First-principles data

formula & system & theory & remark & result \\
\hline
amorphous HfO2 surface at a coverage of 6.7 OH per nm² & C atom (bonded to 2 H, and to O and 2 Hf of the surface) of intact adsorbed CH2, adsorption density 0.84 nm⁻² & HSE06 ΔSCF on r2SCAN+rVV10 geometries & its lab check passed, but had no case like this; one small patch, and a learned potential made the glass; at best metastable, as a reacted form is lower; a bond of the surface opens & binding energy E_b of the carbon 1s level with respect to the vacuum level of the surface without adsorbates (calibrated to one measured line) 288.98 eV \\
SiO2(101) (α-cristobalite, OSiMe3: 2.4 nm⁻², OH: 2.4 nm⁻²) & C atom (in a molecule with no bond to the surface; bonded to H and 2 C; one of 5 alike) of intact adsorbed benzaldehyde, adsorption density 0.61 nm⁻² & HSE06 ΔSCF on r2SCAN+rVV10 geometries & its lab check passed, but had no case like this; one of several forms of this termination; at best metastable, as a reacted form is lower & binding energy E_b of the carbon 1s level with respect to the vacuum level of the surface without adsorbates (calibrated to one measured line) 290.26 eV \\
adsorbate-free Mo(110) & C atom (in C4H12N2Ti; bonded to 3 H and N; C-N 1.46 Å; one of 3 alike) of the adsorbed product of the step Ti(NMe2)3* → Ti(NMe2)2* + NMe2* (earlier: Ti(NMe2)4 dissociates at its bond to NMe2), adsorption density 0.89 nm⁻² & RPBE ΔSCF on r2SCAN+rVV10 geometries & its lab check passed, but had no case like this; the product may have lower forms & binding energy of the C 1s photoemission line (zero at the Fermi level, calibrated using one measured line) 285.50 eV \\
amorphous Ta2O5 surface at a coverage of 4.7 OH per nm² & C atom (in C9H17N2Zr; bonded to H, 2 C and Zr; one of 5 alike) of the adsorbed product of the step O-H* + ZrCp(NMe2)3 → O-Zr(C5H5)(NMe2)2* + HNMe2, adsorption density 0.79 nm⁻² & PBEsol ΔSCF on r2SCAN+rVV10 geometries & its lab check passed, but had no case like this; one small patch, and a learned potential made the glass; the surface is metastable, as it has a lower form; the product may have lower forms & binding energy E_b of the carbon 1s level with respect to the vacuum level of the surface without adsorbates (calibrated to one measured line) 289.61 eV \\
hydroxyl-terminated α-Al2O3(0001) at a bridging OH coverage of 15.3 nm⁻² & C atom (in a molecule with no bond to the surface; bonded to 3 C and Pt) of intact adsorbed Pt(MeCp)Me3, adsorption density 0.73 nm⁻² & PBEsol ΔSCF on r2SCAN+rVV10 geometries & its lab check passed, but had no case like this & binding energy E_b of the carbon 1s level with respect to the vacuum level of the surface without adsorbates (calibrated to one measured line) 289.81 eV \\
(OH + H)/Si(100)-(2×1) (one pair per dimer, all OH on one side of the row) & C atom (in C6H19AlN3; bonded to 3 H and N; C-N 1.45 Å; one of 4 alike) of reacted Al(NMe2)3 (turned into C6H19AlN3 (with H from the slab, on O)), adsorption density 0.85 nm⁻² & PBEsol ΔSCF on r2SCAN+rVV10 geometries & its lab check passed, but had no case like this; the surface is metastable, as it has a lower form; other products may be lower & binding energy E_b of the carbon 1s level with respect to the vacuum level of the surface without adsorbates (calibrated to one measured line) 290.19 eV \\
adsorbate-free Ta(110) & C atom (in C2H5; bonded to 3 H and C, and to Ta of the surface) of reacted ZnEt2 (split into C2H5Zn (on Ta) and C2H5 (on Ta)), adsorption density 0.81 nm⁻² & PBEsol ΔSCF on r2SCAN+rVV10 geometries & its lab check passed, but had no case like this; other products may be lower & binding energy of the C 1s photoemission line (zero at the Fermi level, calibrated using one measured line) 284.97 eV \\
bare (101) surface of anatase TiO2 & C atom (bonded to 3 H and N; one of 6 alike) of intact adsorbed SiH(NMe2)3, adsorption density 0.86 nm⁻² & HSE06 ΔSCF on r2SCAN+rVV10 geometries & its lab check passed, but had no case like this; at best metastable, as a reacted form is lower & binding energy E_b of the carbon 1s level with respect to the vacuum level of the surface without adsorbates (calibrated to one measured line) 290.91 eV \\
bare β-Si3N4(0001) & C atom (in C2H5; bonded to 2 H and C, and to Si of the surface; one of 2 alike) of reacted GaEt3 (split into C2H5Ga (on N) and 2 × C2H5 (on Si)), coverage 0.67 per nm² & r2SCAN ΔSCF on r2SCAN+rVV10 geometries & its lab check passed, but had no case like this; the surface is metastable, as it has a lower form; other products may be lower & binding energy E_b of the carbon 1s level with respect to the vacuum level of the surface without adsorbates (calibrated to one measured line) 289.12 eV \\
adsorbate-free W(110) & C atom (bonded to 3 H and Al, and to W of the surface) of intact adsorbed AlMe2Cl, adsorption density 0.88 nm⁻² & r2SCAN ΔSCF on r2SCAN+rVV10 geometries & its lab check passed, but had no case like this; at best metastable, as a reacted form is lower & binding energy of the C 1s photoemission line (zero at the Fermi level, calibrated using one measured line) 283.32 eV \\
bare monoclinic ZrO2(-111) & C atom (in C3H5O2; bonded to 2 H and 2 C) of reacted EtCOOH (split into C3H5O2 (on Zr) and H (on O)), coverage 0.75 per nm² & PBEsol ΔSCF on r2SCAN+rVV10 geometries & its lab check passed, but had no case like this; other products may be lower & binding energy E_b of the carbon 1s level with respect to the vacuum level of the surface without adsorbates (calibrated to one measured line) 290.35 eV \\
adsorbate-free In2O3(111) in the bixbyite structure & C atom (bonded to 3 H and Si; C-Si 1.88 Å) of intact adsorbed SiMe2(NMe2)2, adsorption density 0.56 nm⁻² & PBEsol ΔSCF on r2SCAN+rVV10 geometries & its lab check passed, but had no case like this & binding energy E_b of the carbon 1s level with respect to the vacuum level of the surface without adsorbates (calibrated to one measured line) 290.19 eV \\
H–Ge(100)(2×1) with one Ge–H bond per dimer atom & C atom (in C4H10AlO; bonded to 3 H and C; one of 2 alike) of the adsorbed product of the step Ge-H* + AlMe2(OiPr) → Ge-AlMe(OiPr)* + CH4, adsorption density 0.78 nm⁻² & PBEsol ΔSCF on r2SCAN+rVV10 geometries & its lab check passed, but had no case like this; the product may have lower forms & binding energy E_b of the carbon 1s level with respect to the vacuum level of the surface without adsorbates (calibrated to one measured line) 289.31 eV \\
bare Cu(111) & C atom (in C6H14N; bonded to 3 H and C; one of 4 alike) of the adsorbed product of the step SiH3(NiPr2) → SiH3* + NiPr2*, coverage 1.14 per nm² & RPBE ΔSCF on r2SCAN+rVV10 geometries & its lab check passed, but had no case like this; the product may have lower forms & binding energy of the C 1s photoemission line (zero at the Fermi level, calibrated using one measured line) 284.31 eV \\
Ru(0001)-p(2×2)-O (θ = 1/4, hcp sites) & C atom (bonded to 2 H, N and C; C-N 1.47 Å, C-C 1.52 Å; one of 2 alike) of intact adsorbed SiH2(NEt2)2, adsorption density 0.57 nm⁻² & PBEsol ΔSCF on r2SCAN+rVV10 geometries & its lab check passed, but had no case like this; partly dissociated, with a bond stretched by over 18%; at best metastable, as a reacted form is lower; a bond of the surface opens & binding energy of the C 1s photoemission line (zero at the Fermi level, calibrated using one measured line) 285.44 eV \\
Si0.5Ge0.5(100)-(2×1), with one Cl on each dimer atom & C atom (in C2H5; bonded to 3 H and C) of reacted AlEt3 (split into C4H10AlCl (with Cl from the slab, with no bond to the surface) and C2H5 (on Si)), coverage 0.82 per nm² & r2SCAN ΔSCF on r2SCAN+rVV10 geometries & its lab check passed, but had no case like this; one random arrangement of the alloy; other products may be lower & binding energy E_b of the carbon 1s level with respect to the vacuum level of the surface without adsorbates (calibrated to one measured line) 289.72 eV \\